Calculated properties

With r2SCAN, we obtain for rhombohedral ordered Ga0.4Al0.6P (space group R3m) (+3.6% axial strain in the [11-20] direction) a mean electron effective mass of 0.36 electron masses.
Calculations on rhombohedral FeAl (iron monoaluminide) (space group R-3m) with WC (remark: not the ground state) yield a net magnetic moment of 1.01 μB per atom.